AM05 gives Ta replacing Ti (Ta_Ti) in TiNbGe4 (F222) (25% Ta) a mean density of states in a window of roughly ±0.4 eV centred on EF of 0.373 states/eV per atom. r²SCAN gives MoSi2-type HfPd2 (under +2.4% of biaxial strain in the (001) plane) a mean density of states in a window of roughly ±0.4 eV centred on EF of 0.510 states/eV per atom. GGA-PBE predicts that Co replacing Mn (Co_Mn) in L10-ordered IrMn (1 in 16) has a mean density of states in a window of roughly ±0.4 eV centred on EF of 1.084 states/eV per atom, a total magnetization of the cell of 0.004 μB and a highest spin magnetic moment among all atomic sites of 2.481 μB. r²SCAN predicts that ReMo2O9 (P-3m1) has a mean density of states in a window of roughly ±0.4 eV centred on EF of 0.135 states/eV per atom. GGA-PBEsol gives Ni3Cu3Sn2 (P-6m2) a mean density of states in a window of roughly ±0.4 eV centred on EF of 0.517 states/eV per atom. r²SCAN gives B2 AlRu (Pm-3m) a mean density of states in a window of roughly ±0.4 eV centred on EF of 0.697 states/eV per atom. GGA-PBE gives Ti3V2Ge3 (P63/mcm) a mean density of states in a window of roughly ±0.4 eV centred on EF of 0.765 states/eV per atom. LAK gives Hf2NbCN2 (P3m1) a mean density of states in a window of roughly ±0.4 eV centred on EF of 0.273 states/eV per atom. GGA-PBEsol gives rock-salt indium monoselenide (Fm-3m) a mean density of states in a window of roughly ±0.4 eV centred on EF of 0.470 states/eV per atom. GGA-PBEsol gives a neutral Hf vacancy (V_Hf) in C15 HfZn2 (Fd-3m) (24-atom cell) a mean density of states in a window of roughly ±0.4 eV centred on EF of 0.733 states/eV per atom. r²SCAN predicts that rock-salt yttrium bismuthide (Fm-3m) has a mean density of states in a window of roughly ±0.4 eV centred on EF of 0.110 states/eV per atom, a GH of 36.28 GPa, a polycrystalline Young's modulus (Hill) of 90.24 GPa, a C11 of 139.0 GPa, a C12 of 18.51 GPa and a C44 of 25.50 GPa. r2SCAN+SOC predicts that Sn replacing Ta (Sn_Ta) in C15 TaV2 (1 in 8) has a mean density of states in a window of roughly ±0.4 eV centred on EF of 1.091 states/eV per atom. r²SCAN gives a neutral Ga-on-Li antisite (Ga_Li) in LiGa (Fd-3m) (32-atom cell) a mean density of states in a window of roughly ±0.4 eV centred on EF of 0.145 states/eV per atom. GGA-PBEsol gives AgAu (P63/mmc) a mean density of states in a window of roughly ±0.4 eV centred on EF of 0.272 states/eV per atom, a maximum zone-centre phonon frequency ω_max of the modelled cell of 184.3 cm-1 and an alloy formation energy referenced to the P63/mmc phases of gold and silver of -38.97 meV per atom. r²SCAN predicts that Si4Ge3C (P-43m) has a mean density of states in a window of roughly ±0.4 eV centred on EF of 0.053 states/eV per atom. GGA-PBEsol predicts that La substituting for Sr in SrAg2AlSb (I4mm) (1 in 5) has a mean density of states in a window of roughly ±0.4 eV centred on EF of 0.284 states/eV per atom. LDA gives TaWS2Se2 (P-6m2) a mean density of states in a window of roughly ±0.4 eV centred on EF of 0.373 states/eV per atom. LDA predicts that a neutral S vacancy (V_S) (site 1 of 3) in NbWS3Se (P3m1) (24-atom cell) (remark: doubtful) has a mean density of states in a window of roughly ±0.4 eV centred on EF of 0.432 states/eV per atom. LDA predicts that Au replacing Rh (Au_Rh) in Zr2Rh (I4/mcm) (1 in 8) has a mean density of states in a window of roughly ±0.4 eV centred on EF of 1.255 states/eV per atom. LDA predicts that a neutral Co-on-Si antisite (Co_Si) (4-fold site) in CoNiSi4 (R-3m) (24-atom cell) has a mean density of states in a window of roughly ±0.4 eV centred on EF of 0.402 states/eV per atom, a spin polarization near the Fermi level of -8.79 %, a total magnetization of the cell of 1.411 μB and a highest spin magnetic moment among all atomic sites of 0.962 μB. r²SCAN predicts that a neutral Ti-on-Mo antisite (Ti_Mo) (site 1 of 2) in WTiMo2Te8 (P3m1) (36-atom cell) has a mean density of states in a window of roughly ±0.4 eV centred on EF of 0.388 states/eV per atom. GGA-PBEsol gives a neutral O vacancy (V_O) (next to 3 Fe and 1 Mg) in MgGeFe4O8 (F-43m) (28-atom cell) a mean density of states in a window of roughly ±0.4 eV centred on EF of 0.487 states/eV per atom, a spin polarization near the Fermi level of -49.11 %, a total magnetization of the cell of 33.93 μB and a highest spin magnetic moment among all atomic sites of 3.585 μB. PBE+D4 predicts that La4Sb3 (I-43d) (remark: doubtful) has a mean density of states in a window of roughly ±0.4 eV centred on EF of 0.883 states/eV per atom. LDA predicts that PaSO (F-43m) has a mean density of states in a window of roughly ±0.4 eV centred on EF of 1.490 states/eV per atom.